Q: What does DFT (LDA) give for a neutral Al vacancy (site 3 of 6) in GaAl6P6As (R3m) (42-atom cell) (remark: doubtful: the moment doesn't fit the electron count, so bands are partly filled on this k-mesh)?
A: The net spin magnetization integrated over the cell is 1.125 Bohr magnetons and the maximum atom-resolved spin moment is 0.159 Bohr magnetons.

Q: What does DFT-r2SCAN give for the S_Ag^{0} defect in NaAgGa2S4 (I-4, no. 82) (32-atom simulation cell)?
A: The net spin magnetization integrated over the cell is 0.999 Bohr magnetons and the maximum atom-resolved spin moment is 0.397 Bohr magnetons.

Task: estimate the revPBE0 result for the V_Sb^{0} defect (site 1 of 2) in Zr3Pd4Sb4 (I-42m, no. 121) (33-atom simulation cell) (remark: doubtful).
Answer: net spin magnetization integrated over the cell 0.500 Bohr magnetons and maximum atom-resolved spin moment 0.093 Bohr magnetons

Q: What does DFT-HSE06 give for the N_O defect (site 4 of 5) in MgZn4O5 (R3m, no. 160) (x_N = 20%) (remark: doubtful)?
A: The net spin magnetization integrated over the cell is 0.360 Bohr magnetons and the maximum atom-resolved spin moment is 0.243 Bohr magnetons.

Q: What does DFT (LDA) give for Ga substituting for Te in alpha-TeO2 (P41212) (1 in 8) (remark: doubtful)?
A: The net spin magnetization integrated over the cell is 0.128 Bohr magnetons and the maximum atom-resolved spin moment is 0.013 Bohr magnetons.

Task: estimate the rVV10 result for the H_i^{0} defect in Hf4ZrSSe9 (P3m1, no. 156) (45-atom simulation cell) (remark: doubtful).
Answer: net spin magnetization integrated over the cell 0.356 Bohr magnetons and maximum atom-resolved spin moment 0.052 Bohr magnetons

Q: What does DFT-r2SCAN give for the P_O defect in LiH2OCl (Pmma, no. 51) (1 out of 8)?
A: The net spin magnetization integrated over the cell is 1 Bohr magnetons.

Q: What does r2SCAN+rVV10 give for the Bi_Hf defect in tetragonal strontium hafnate (I4/mcm, no. 140) (1 out of 8) (remark: doubtful: the moment doesn't fit the electron count, so bands are partly filled on this k-mesh)?
A: The net spin magnetization integrated over the cell is 0.778 Bohr magnetons and the maximum atom-resolved spin moment is 0.143 Bohr magnetons.

Q: What does TASK give for the P_O defect in Sr2Bi2O2S3 (C2/m, no. 12) (1 out of 6)?
A: The net spin magnetization integrated over the cell is 1.002 Bohr magnetons and the maximum atom-resolved spin moment is 0.387 Bohr magnetons.

Q: What does DD-r2SCANH give for the Co_Hf defect in cotunnite hafnia (Pnma, no. 62) (x_Co = 12.5%)?
A: The net spin magnetization integrated over the cell is 3 Bohr magnetons and the maximum atom-resolved spin moment is 3.043 Bohr magnetons.

Q: What does r2SCANh give for the V_Mo^{0} defect (next to 6 S) in Mo3S3Se2Te (P3m1, no. 156) (36-atom simulation cell) (remark: doubtful: the moment doesn't fit the electron count, so bands are partly filled on this k-mesh)?
A: The net spin magnetization integrated over the cell is 1 Bohr magnetons and the maximum atom-resolved spin moment is 0.283 Bohr magnetons.

Task: estimate the r2SCAN+D3(BJ)-ATM result for Ag substituting for Ge in GeHfO3 (R3m) (1 in 7).
Answer: net spin magnetization integrated over the cell 1 Bohr magnetons and maximum atom-resolved spin moment 0.054 Bohr magnetons

Task: estimate the DFT (LDA) result for the Nb_Si defect in magnesium orthosilicate (Mg2SiO4) (Cmc2_1, no. 36) (1 out of 6).
Answer: net spin magnetization integrated over the cell 0.999 Bohr magnetons and maximum atom-resolved spin moment 0.649 Bohr magnetons

Task: estimate the DFT-r2SCAN result for the As_S defect (site 1 of 5) in HgZn6S5Se2 (Cm, no. 8) (1 out of 15) (remark: doubtful).
Answer: net spin magnetization integrated over the cell 0.250 Bohr magnetons and maximum atom-resolved spin moment 0.080 Bohr magnetons

Q: What does DFT-r2SCAN give for the Co_B defect in c-boron nitride (x_Co = 3.7%)?
A: The net spin magnetization integrated over the cell is 2 Bohr magnetons and the maximum atom-resolved spin moment is 1.489 Bohr magnetons.

Task: estimate the DFT-r2SCAN result for the W_Ag defect in silver aluminium sulfide (AgAlS2) (P3m1, no. 156) (1 out of 9).
Answer: net spin magnetization integrated over the cell 5 Bohr magnetons and maximum atom-resolved spin moment 2.455 Bohr magnetons

Q: What does r2SCAN+rVV10 give for vanadium at the arsenic position (6-fold site) in alpha-arsenic tritelluride (C2/m, no. 12) (1 out of 12)?
A: The net spin magnetization integrated over the cell is 2 Bohr magnetons and the maximum atom-resolved spin moment is 2.080 Bohr magnetons.

Task: estimate the r2SCAN+D3(BJ) result for the Y_Ba defect in BaLaF5 (C2/c, no. 15) (1 out of 6).
Answer: net spin magnetization integrated over the cell 1 Bohr magnetons and maximum atom-resolved spin moment 0.090 Bohr magnetons

Task: estimate the DFT-PBEsol result for the Ga_Ni^{0} defect in UNiGa5 (P4/mmm, no. 123) (28-atom simulation cell) (remark: not the ground state; doubtful).
Answer: net spin magnetization integrated over the cell 6.391 Bohr magnetons

Q: What does DFT-PBEsol give for the Al_Mn defect in K2MnH6 (Fm-3m, no. 225) (1 out of 4)?
A: The net spin magnetization integrated over the cell is 10 Bohr magnetons and the maximum atom-resolved spin moment is 2.484 Bohr magnetons.

Task: estimate the DD-PBE0 result for the Zr_In defect in copper indium telluride (CuInTe2) (I-42d, no. 122) (1 out of 10).
Answer: net spin magnetization integrated over the cell 1 Bohr magnetons and maximum atom-resolved spin moment 0.030 Bohr magnetons

Q: What does DFT-PBEsol give for the Va_Hf^{0} defect in HfVCo4 (F-43m, no. 216) (24-atom simulation cell) (remark: doubtful)?
A: The net spin magnetization integrated over the cell is 0.000 Bohr magnetons.

Task: estimate the BEEF-vdW result for the Mo_V defect in SrAgVO4 (P2_1/m, no. 11) (1 out of 4).
Answer: net spin magnetization integrated over the cell 0.991 Bohr magnetons and maximum atom-resolved spin moment 0.405 Bohr magnetons

Q: What does DFT-PBEsol give for the Ga_Cd defect in AgCuCdSiTe4 (I-4, no. 82) (1 out of 5) (remark: doubtful)?
A: The net spin magnetization integrated over the cell is 0.199 Bohr magnetons and the maximum atom-resolved spin moment is 0.029 Bohr magnetons.

Q: What does BLYP give for the Sb_Se defect in HfSeH2 (R3m, no. 160) (1 out of 16) (remark: doubtful)?
A: The net spin magnetization integrated over the cell is 0.248 Bohr magnetons and the maximum atom-resolved spin moment is 0.043 Bohr magnetons.

Task: estimate the DFT-PBEsol result for the Rh_Si defect in zirconium silicate (ZrSiO4) (I4_1/amd, no. 141) (x_Rh = 12.5%).
Answer: net spin magnetization integrated over the cell 1 Bohr magnetons and maximum atom-resolved spin moment 0.464 Bohr magnetons

Q: What does DFT-r2SCAN give for the V_Ba^{0} defect in monoclinic Ba2CoSi2O7 (24-atom simulation cell)?
A: The net spin magnetization integrated over the cell is 8 Bohr magnetons and the maximum atom-resolved spin moment is 2.947 Bohr magnetons.

Task: estimate the DFT (LDA) result for the W_Sn defect in Sn6SiO8 (I-4m2, no. 119) (1 out of 12) (remark: doubtful: the moment doesn't fit the electron count, so bands are partly filled on this k-mesh).
Answer: net spin magnetization integrated over the cell 2.75 Bohr magnetons and maximum atom-resolved spin moment 1.888 Bohr magnetons

Task: estimate the MGGAC result for S substituting for N (site 1 of 3) in SrMg2CrN4 (Pmn21) (1 in 16).
Answer: net spin magnetization integrated over the cell 0.982 Bohr magnetons and maximum atom-resolved spin moment 0.919 Bohr magnetons

Q: What does DFT (LDA) give for the Se_Br defect (6-fold site) in CsLi2BaBr5 (P4/mmm, no. 123) (1 out of 20)?
A: The net spin magnetization integrated over the cell is 1.004 Bohr magnetons and the maximum atom-resolved spin moment is 0.469 Bohr magnetons.

Q: What does DFT (LDA) give for the Au_Sn defect in rutile tin dioxide (1 out of 8) (remark: doubtful)?
A: The net spin magnetization integrated over the cell is 0.469 Bohr magnetons and the maximum atom-resolved spin moment is 0.185 Bohr magnetons.

Q: What does MS0 give for the Se_I defect (site 2 of 3) in Ta3TeI7 (P6_3mc, no. 186) (1 out of 28)?
A: The net spin magnetization integrated over the cell is 0.991 Bohr magnetons and the maximum atom-resolved spin moment is 0.277 Bohr magnetons.